Simulation summary

* dissociation step *CH₃C(O)₂CHC(CH₃)O → *CH₃C(CH)O + *CH₃C(O)O on the (111) facet of Rh: harmonic transition-state theory on optB88-vdW//rev-vdW-DF2 (remark: the same calculation in rev-vdW-DF2 missed its lab check on barriers) log10 k_fwd (s⁻¹) at 200 °C 11.5, log10 k_fwd (s⁻¹) at 300 °C 11.8, log10 k_fwd (s⁻¹) at 400 °C 12.0, log10(k_rev/s⁻¹) at 300 °C, per site at unit coverages -2.5
* surface reaction HCOOH_ads → HCOO_ads + H_ads on single-crystal Ru(10-15): harmonic transition-state theory on r2SCAN+rVV10//rev-vdW-DF2 (remark: the same calculation in rev-vdW-DF2 missed its lab check on barriers) log10 k_fwd (s⁻¹) at 200 °C 9.5, log10 k_fwd (s⁻¹) at 300 °C 10.3, log10 k_fwd (s⁻¹) at 400 °C 10.9, log10(k_rev/s⁻¹) at 300 °C, per site at unit coverages -2.3, log10 of the probability of reaction per surface impingement from the gas at 300 °C 0.0
* Al(CH₃CH(CH₂)CH₃)F* → AlF* + CH₃CH(CH₂)CH₃* on the Al/Co-terminated CoAl(110) surface: harmonic transition-state theory on optB88-vdW//rev-vdW-DF2 (remark: the same calculation in rev-vdW-DF2 missed its lab check on barriers) log10 k_fwd (s⁻¹) at 200 °C 8.2, log10 k_fwd (s⁻¹) at 300 °C 8.9, log10 k_fwd (s⁻¹) at 400 °C 9.3, log10(k_rev/s⁻¹) at 300 °C, per site at unit coverages 7.6
* splitting of surface-bound HF into adsorbed fluorine and hydrogen atoms on Si-terminated tetragonal WSi₂(112): harmonic transition-state theory on optB88-vdW//rev-vdW-DF2 (remark: the same calculation in rev-vdW-DF2 missed its lab check on barriers) log10 k_fwd (s⁻¹) at 200 °C 8.7, log10 k_fwd (s⁻¹) at 300 °C 9.2, log10 k_fwd (s⁻¹) at 400 °C 9.5, log10(k_rev/s⁻¹) at 300 °C, per site at unit coverages -8.5, log10 of the probability of reaction per surface impingement from the gas at 300 °C -2.5
* surface reaction MoO₂F_ads → MoOF_ads + O_ads on single-crystal Mo(110): harmonic transition-state theory on optB88-vdW//rev-vdW-DF2 (remark: the same calculation in rev-vdW-DF2 missed its lab check on barriers) log10 k_fwd (s⁻¹) at 200 °C 10.3, log10 k_fwd (s⁻¹) at 300 °C 10.7, log10 k_fwd (s⁻¹) at 400 °C 11.0, log10(k_rev/s⁻¹) at 300 °C, per site at unit coverages 7.0
* dissociation of cyclo[CH₂CH₂CHCHCH]* into CpH* and H* on the Ir(211) surface: harmonic transition-state theory on rev-vdW-DF2 (remark: this method missed its lab check on barriers) log10 k_fwd (s⁻¹) at 200 °C 12.0, log10 k_fwd (s⁻¹) at 300 °C 12.0, log10 k_fwd (s⁻¹) at 400 °C 12.1, log10(k_rev/s⁻¹) at 300 °C, per site at unit coverages 4.7
* reaction cyclo[C(CHCH₃)CCHCHCH]* → cyclo[C(CHCH₃)CCCHCH]* + H* on Si-terminated NiSi₂(111): harmonic transition-state theory on RPBE//rev-vdW-DF2 log10 k_fwd (s⁻¹) at 200 °C 0.0, log10 k_fwd (s⁻¹) at 300 °C 2.3, log10 k_fwd (s⁻¹) at 400 °C 3.9, log10(k_rev/s⁻¹) at 300 °C, per site at unit coverages 5.6
* reaction TaNCl* + H* → TaN* + HCl* on N-terminated ε-TaN(10-11): harmonic transition-state theory on r2SCAN+rVV10//rev-vdW-DF2 (remark: the same calculation in rev-vdW-DF2 missed its lab check on barriers; only an estimate, as no saddle converged; a reactant or product has no intact minimum) 200 °C forward rate constant per site at unit coverages, log10(k/s⁻¹) -25.5, 300 °C forward rate constant per site at unit coverages, log10(k/s⁻¹) -18.7, 400 °C forward rate constant per site at unit coverages, log10(k/s⁻¹) -14.0
* *Al(N(CH₃)₂)3F → *Al(N(CH₃)₂)3 + *F on RhAl(110) (Al/Rh termination): harmonic transition-state theory on r2SCAN+rVV10//rev-vdW-DF2 (remark: the same calculation in rev-vdW-DF2 missed its lab check on barriers) log10 k_fwd (s⁻¹) at 200 °C 3.2, log10 k_fwd (s⁻¹) at 300 °C 5.1, log10 k_fwd (s⁻¹) at 400 °C 6.5, log10(k_rev/s⁻¹) at 300 °C, per site at unit coverages 7.6
* H₂* + I* → HI* + H* on Al₃Sc (111), mixed Al–Sc terminated surface: harmonic transition-state theory on RPBE//rev-vdW-DF2 (remark: a lower path, on which other bonds change too, may exist) 200 °C forward rate constant per site at unit coverages, log10(k/s⁻¹) -2.6, 300 °C forward rate constant per site at unit coverages, log10(k/s⁻¹) 0.0, 400 °C forward rate constant per site at unit coverages, log10(k/s⁻¹) 1.9, log10(k_rev/s⁻¹) at 300 °C, per site at unit coverages 10.0
* formation of Al(N(CH₃)₂)3Br* and TiBr₃* from Al(N(CH₃)₂)3* and TiBr₄* on the Al termination of γ-TiAl(110): harmonic transition-state theory on optB88-vdW//rev-vdW-DF2 (remark: the same calculation in rev-vdW-DF2 missed its lab check on barriers; the program warned about an electronic state) 200 °C forward rate constant per site at unit coverages, log10(k/s⁻¹) 3.7, 300 °C forward rate constant per site at unit coverages, log10(k/s⁻¹) 5.3, 400 °C forward rate constant per site at unit coverages, log10(k/s⁻¹) 6.5, log10(k_rev/s⁻¹) at 300 °C, per site at unit coverages 7.8
* rearrangement of Hf(NH₂)Cl₃* into Hf(HCl)(NH)Cl₂* on the Hf/N termination of HfN(100): harmonic transition-state theory on rev-vdW-DF2 (remark: this method missed its lab check on barriers; the program warned about an electronic state) log10 k_fwd (s⁻¹) at 200 °C -16.2, log10 k_fwd (s⁻¹) at 300 °C -10.8, log10 k_fwd (s⁻¹) at 400 °C -7.0, log10 kr (s⁻¹) for the reverse reaction at 300 °C 11.8
* the reaction CHC(C)O* → CCO* + CH* on Cu(111): harmonic transition-state theory on RPBE//rev-vdW-DF2 (remark: a lower path, on which other bonds change too, may exist) log10 k_fwd (s⁻¹) at 200 °C 7.8, log10 k_fwd (s⁻¹) at 300 °C 8.8, log10 k_fwd (s⁻¹) at 400 °C 9.5, log10(k_rev/s⁻¹) at 300 °C, per site at unit coverages 0.4
* the reaction BH2Cl* → BH2* + Cl* on W(110): harmonic transition-state theory on rev-vdW-DF2 (remark: this method missed its lab check on barriers) log10 k_fwd (s⁻¹) at 200 °C 11.4, log10 k_fwd (s⁻¹) at 300 °C 11.7, log10 k_fwd (s⁻¹) at 400 °C 12.0, log10(k_rev/s⁻¹) at 300 °C, per site at unit coverages 3.7, log10 of the probability of reaction per surface impingement from the gas at 300 °C 0.0
* Mo(NH)I₂(ad) → MoNI₂(ad) + H(ad) on β-Mo₂N(001) (Mo/N-terminated): harmonic transition-state theory on RPBE//rev-vdW-DF2 (remark: the program warned about an electronic state) log10 k_fwd (s⁻¹) at 200 °C -1.5, log10 k_fwd (s⁻¹) at 300 °C 1.0, log10 k_fwd (s⁻¹) at 400 °C 2.8
* fragmentation of adsorbed Ta(C₂H₄)Cl₄ into TaCl₄ and C₂H₄ adspecies on Al-terminated Al₃Ta(110): harmonic transition-state theory on rev-vdW-DF2 (remark: this method missed its lab check on barriers) log10 k_fwd (s⁻¹) at 200 °C 5.7, log10 k_fwd (s⁻¹) at 300 °C 7.1, log10 k_fwd (s⁻¹) at 400 °C 8.1
* reaction Ru(tmm)(CO)3* → Ru(CO)3* + tmm* on Al-terminated RuAl(100), tmm: trimethylenemethane: harmonic transition-state theory on optB88-vdW//rev-vdW-DF2 (remark: the same calculation in rev-vdW-DF2 missed its lab check on barriers; DFT didn't follow the whole path) log10 k_fwd (s⁻¹) at 200 °C 10.1, log10 k_fwd (s⁻¹) at 300 °C 10.6, log10 k_fwd (s⁻¹) at 400 °C 11.0, log10(k_rev/s⁻¹) at 300 °C, per site at unit coverages -14.0, log10 of the probability of reaction per surface impingement from the gas at 300 °C 0.0
* the reaction Al(N(CH3)2)* + H* → Al* + HN(CH3)2* on Al/Ir-terminated IrAl(110): harmonic transition-state theory on optB88-vdW//rev-vdW-DF2 (remark: the same calculation in rev-vdW-DF2 missed its lab check on barriers; the saddle has no imaginary mode on a rigid slab; the saddle is only one stage's, and another may be higher; DFT didn't follow the whole path) 200 °C forward rate constant per site at unit coverages, log10(k/s⁻¹) -3.1, 300 °C forward rate constant per site at unit coverages, log10(k/s⁻¹) -0.5, 400 °C forward rate constant per site at unit coverages, log10(k/s⁻¹) 1.2, log10(k_rev/s⁻¹) at 300 °C, per site at unit coverages 8.9
* CH₃N* → CH₃* + N* on the Si-terminated Mo₃Si(110) surface: harmonic transition-state theory on rev-vdW-DF2 (remark: this method missed its lab check on barriers) log10 k_fwd (s⁻¹) at 200 °C -5.2, log10 k_fwd (s⁻¹) at 300 °C -2.0, log10 k_fwd (s⁻¹) at 400 °C 0.3, log10(k_rev/s⁻¹) at 300 °C, per site at unit coverages -1.4
* decomposition of adsorbed SiCl₂CH₂CHCH₂ to adsorbed CH₂CHCH₂ and adsorbed SiCl₂ on Ni/Si-terminated NiSi(111): harmonic transition-state theory on optB88-vdW//rev-vdW-DF2 (remark: the same calculation in rev-vdW-DF2 missed its lab check on barriers; the saddle has no imaginary mode on a rigid slab) log10 k_fwd (s⁻¹) at 200 °C -2.5, log10 k_fwd (s⁻¹) at 300 °C 0.2, log10 k_fwd (s⁻¹) at 400 °C 2.1, log10(k_rev/s⁻¹) at 300 °C, per site at unit coverages -3.7
* cyclo[CH₂CH₂CH₂CH₂CH]* → cyclo[CH₂CH₂CH₂CHCH]* + H* on Ni-terminated δ-Ni₂Si(100) (axes b < a < c): harmonic transition-state theory on optB88-vdW//rev-vdW-DF2 (remark: the same calculation in rev-vdW-DF2 missed its lab check on barriers) log10 k_fwd (s⁻¹) at 200 °C 12.8, log10 k_fwd (s⁻¹) at 300 °C 12.9, log10 k_fwd (s⁻¹) at 400 °C 12.9, log10(k_rev/s⁻¹) at 300 °C, per site at unit coverages 8.8
* splitting of adsorbed MoOI₂ into adsorbed MoOI and one iodine adatom on the silicon-terminated (10-11) plane of hexagonal MoSi₂: harmonic transition-state theory on RPBE//rev-vdW-DF2 (remark: the barrier may be too low, as DFT didn't follow the whole path) log10 k_fwd (s⁻¹) at 200 °C 6.1, log10 k_fwd (s⁻¹) at 300 °C 7.1, log10 k_fwd (s⁻¹) at 400 °C 7.9
* surface dissociation of adsorbed P2 to 2 adsorbed P atoms on the silicon-terminated (111) facet of CoSi₂: harmonic transition-state theory on optB88-vdW//rev-vdW-DF2 (remark: the same calculation in rev-vdW-DF2 missed its lab check on barriers; the saddle has no imaginary mode on a rigid slab) log10 k_fwd (s⁻¹) at 200 °C 9.3, log10 k_fwd (s⁻¹) at 300 °C 9.9, log10 k_fwd (s⁻¹) at 400 °C 10.3, log10(k_rev/s⁻¹) at 300 °C, per site at unit coverages 11.8
* CH₃CH₂CH* decomposition to CH₃CH₂C* + H* on the Si termination of C49-TiSi₂(021) in the a < c < b cell setting: harmonic transition-state theory on RPBE//rev-vdW-DF2 log10 k_fwd (s⁻¹) at 200 °C 5.7, log10 k_fwd (s⁻¹) at 300 °C 7.0, log10 k_fwd (s⁻¹) at 400 °C 7.9, log10(k_rev/s⁻¹) at 300 °C, per site at unit coverages 4.5
* reaction AlH(N(CH3)2)2* → AlH(N(CH3)2)* + N(CH3)2* on Al-terminated θ-CuAl2(001): harmonic transition-state theory on rev-vdW-DF2 (remark: this method missed its lab check on barriers) log10 k_fwd (s⁻¹) at 200 °C 8.2, log10 k_fwd (s⁻¹) at 300 °C 9.2, log10 k_fwd (s⁻¹) at 400 °C 9.9, log10(k_rev/s⁻¹) at 300 °C, per site at unit coverages 10.1, log10 of the probability of reaction per surface impingement from the gas at 300 °C 0.0